When ordered GaP$_{0.5}$As$_{0.5}$ in Pm, monoclinic (-1.2% isotropic strain within the (010) plane) is calculated with GLLB-SC, the hole mass (harmonic mean over directions) is 0.212 m_e.

We ran r²SCAN+D3(BJ) on wurtzite AlN (uniaxially strained by -2.4% along [11$\bar{2}$0], zero transverse strain) and found that its hole mass (harmonic mean over directions) is 0.757 m_e.

When Hf3Si3N8 in P-6 is calculated with DFT-r2SCAN (remark: doubtful), the hole mass (harmonic mean over directions) is 3.367 m_e.

We ran RPBE on La$_4$O$_4$SSe in P2/m, monoclinic (+3.6% isotropic strain within the (001) plane) and found that its hole mass (harmonic mean over directions) is 1.095 m_e, its energy relative to the unstrained cell is 23.42 meV/atom and its mean in-plane stress, positive in tension is 4.751 GPa.

We ran DFT-r2SCAN on KScZr2O6 in Amm2 and found that its hole mass (harmonic mean over directions) is 1.804 m_e.

We ran DFT (LDA) on Ca$_2$H$_3$NO$_6$ in P$\bar{6}$2m, hexagonal and found that its hole mass (harmonic mean over directions) is 3.204 m_e.

We ran DFT-r2SCAN on AlZr2NbO8 in I-4 (-2% uniaxial strain along [001]) (remark: doubtful) and found that its hole mass (harmonic mean over directions) is 1.774 m_e.

When ordered Hf$_{0.25}$Zr$_{0.75}$O$_2$ in P$\bar{4}$m2, tetragonal (-3% isotropic strain within the (001) plane) is calculated with AM05 (remark: doubtful), the hole mass (harmonic mean over directions) is 1.148 m_e.

When 2H-AlP (keeping the GaP lattice) is calculated with r²SCAN+D3(BJ), the hole mass (harmonic mean over directions) is 0.452 m_e.

When Sn3Ge3N8 in Pm (+1.5% biaxial strain in the (001) plane) is calculated with DFT-PBEsol (remark: doubtful), the hole mass (harmonic mean over directions) is 3.669 m_e.

When SnZnO$_2$ in P4mm, tetragonal (at 6 GPa) is calculated with DFT (LDA) (remark: doubtful: it relaxed to a cell whose proportions differ from the given one's by over 8%), the hole mass (harmonic mean over directions) is 0.331 m_e.

We ran DFT-PBEsol on Lu4Ti3O12 in R-3 (at 16 GPa) and found that its hole mass (harmonic mean over directions) is 0.887 m_e.